{"compound": "KAu4Sn6", "space_group": "Fddd", "method": "DFT (r2SCAN)", "principal component of the electric field gradient at the potassium site [×10²¹ V/m²]": 0.88, "K quadrupolar asymmetry parameter ηQ": 0.07, "K quadrupolar coupling constant CQ (absolute value) [MHz]": 1.28, "highest ν_NQR(K) [MHz]": 0.639}